Simulation summary

Calculations on the gas-phase reaction SiCl(CH3)3 + Si(NH2)4 → Si(CH3)3(NH2) + SiCl(NH2)3 (second reactant: a molecular model of an amino group; surface modeled: silicon nitride) with PW6B95-D3(BJ)//ωB97X-D3(BJ) (remark: not checked against measurements) yield a heat of reaction ΔH at 298 K of 15.2 kJ mol⁻¹.
Calculations on cubic elemental silicon in Fd3̄m (tensile axis ∥ [211], all other σ_ij = 0) with r2SCAN yield a transverse strain ε_[011̄] under an applied tensile strain of 15% of -2.3 %, a transverse strain ε_[011̄] under an applied tensile strain of 17.5% of -2.5 %, a transverse strain ε_[011̄] under an applied tensile strain of 20% of -2.7 %, a transverse strain ε_[011̄] under an applied tensile strain of 22.5% of -3.0 % and a transverse strain ε_[011̄] under an applied tensile strain of 25% of -3.5 %.
Calculations on ZrO₂ in the monoclinic P21/c phase, Gd substituting on 6.25% of cation sites and F on 3.12% of anion sites (fully relaxed, single Zr₃₀Gd₂O₆₂F₂ SQS) with r2SCAN+rVV10 yield a mean net Bader charge of Gd of 2.21 e, a mean net Bader charge of Zr of 2.68 e, a mean net Bader charge of O of -1.34 e and a mean net Bader charge of F of -0.80 e.
With PBEsol on HSE06 geometries, we obtain for Zn on Ga's site next to Zn on Ga's site in InGaZnO4 in P2/m (Ga and Zn ordered in rows, charge -1, spin 1/2, about Cs symmetry, nucleus: O with 1 Ga at 1.88 Å and 2 Zn at 1.94 to 1.97 Å, 2.81 Å from the atom with the most spin, mean of 2 alike) an isotropic hyperfine parameter a for ¹⁷O of 0.88 MHz, an anisotropic ¹⁷O hyperfine coupling constant b (A∥ = a + 2b) of -6.15 MHz, an oxygen-17 quadrupole coupling constant (QCC) of 4.13 MHz and an atomic spin population (Voronoi partitioning) of 0.036 electrons.
With transition-state theory on optB88-vdW//r2SCAN+rVV10, we obtain for bis(dimethylamino)dimethylsilane adsorbed on a-HfO₂ (6.7 OH/nm²) (1.19 nm² supercell, gas pressure 10 Pa) (remark: not checked against measurements; one patch of a glass that a learned potential made) a log10(θ) at adsorption-desorption equilibrium for the intact molecule, 250 °C, reactions ignored of -4.7.
With ωB97M-V//PBE0-D3(BJ), we obtain for the gas-phase reaction GeMe3(OH) → GeMe2(OH) + Me a bond strength as the dissociation enthalpy at T = 298 K of 333.6 kJ mol⁻¹, a Gibbs free energy of reaction at 298 K and 1 bar of 285 kJ mol⁻¹, a Gibbs free energy of reaction at 500 K and 1 bar of 251 kJ mol⁻¹ and a Gibbs free energy of reaction at 700 K and 1 bar of 218 kJ mol⁻¹.
Calculations on the reaction [C2H3O2]* + TiCl4 → Cl* + [C2H3O2]TiCl3* at a full inhibitor layer of acetic acid (bound by AcOH + OH* → C2H3O2* + H2O; 4.1 per nm²), less one molecule per cell, on amorphous TiO2 with 4.1 OH per nm² (1.46 nm² cell) with r2SCAN+rVV10 (remark: one patch of a glass that a learned potential made) yield a net Bader charge of the reacting O atom at the TS of -1.26 e and a net Bader charge of the reacting Cl atom at the TS of -0.61 e.
Calculations on the reaction O-H* + B(OEt)3 → O-B(OEt)2* + EtOH (first ligand exchange) on hydroxylated (101) surface of α-cristobalite SiO₂, 4.9 OH nm⁻², all single silanols (1.63 nm² surface cell) with rev-vdW-DF2//r2SCAN+rVV10 (remark: r2SCAN+rVV10 missed its lab check on barriers; a higher saddle may lie on the way) yield an activation energy from the adsorbed state of 0.95 eV, an E_TS relative to separated reactants of -0.01 eV, a reverse barrier from the adsorbed products of 0.83 eV and an overall activation energy, largest rise from any state to a later one, with desorption included of 0.95 eV.
Calculations on an O atom (bonded to 2 In and 2 Zn; 3.91 Å from the defect) at an O vacancy holding one H (charge +1; as H on metal; the missing O was bonded to 2 In and 1 Ga; nearest metals In at 2.1 Å, In at 2.4 Å, Zn at 2.6 Å, Ga at 2.7 Å and Zn at 3.1 Å) in a-InGaZnO (In:Ga:Zn = 2:1:1) with HSE06 on r2SCAN geometries (remark: such values missed their lab check; a learned potential made the glass) yield a ¹⁷O C_Q of -4.01 MHz.
Calculations on antifluorite dirhodium phosphide with r2SCAN (remark: not checked against measurements) yield a product of bulk resistivity and electron mean free path, ρ₀λ, for constant mean free path of 9.59 ×10⁻¹⁶ Ω m².
With HSE06 on r2SCAN geometries, we obtain for an O atom (bonded to 2 In and 2 Zn; 1.88 Å from the defect) at interstitial H (charge +1; as a hydroxyl; nearest metals Zn at 2.4 Å, Ga at 2.5 Å, Zn at 2.7 Å, Zn at 2.7 Å and Zn at 2.7 Å) in amorphous In-Ga-Zn oxide (In:Ga:Zn = 1:1:4) (remark: such values missed their lab check; a learned potential made the glass; includes a lasting rearrangement of the glass) a ¹⁷O C_Q of 3.22 MHz.
Calculations on MoOF4 adsorbed on bare C54-TiSi2(001) (1.57 nm² cell) with RPBE//r2SCAN+rVV10 (remark: not checked against measurements; a lower, reacted state exists; the slab has a lower form) yield an adsorption energy for molecular (undissociated) adsorption, negative if favorable of -1.57 eV.
With CCSD(T)//PBE0-D3(BJ), we obtain for the gas-phase reaction AlMe2F → AlMeF + Me (remark: not checked against measurements) a bond strength as the dissociation enthalpy at T = 298 K of 347.1 kJ mol⁻¹.
With ωB97M-V//ωB97X-D3(BJ), we obtain for the gas-phase reaction e + HfCl₃(NiPr₂) → HfCl₂(NiPr₂)⁺ + Cl + 2e with rearrangement of the fragment ion (remark: not checked against measurements) an E_th (thermochemical, 0 K) of 11.50 eV.
Calculations on the transition state of the gas-phase protolysis CoCp(CO)2 + HCOOH → Co(HCOO)(CO)2 + CpH (reaction path with spin multiplicity 3) with ωB97X-D3(BJ) yield a r(H–C) for the bond being formed of 1.38 Å and a H–C Mayer bond order (forming bond) of 0.49.
With optB88-vdW//rev-vdW-DF2, we obtain for CH3C(CH)O adsorbed on Mo(110) (remark: the same calculation in rev-vdW-DF2 missed its lab check) an E_f [CH₄(g)/H₂O(g)/H₂(g) reference] of 1.26 eV.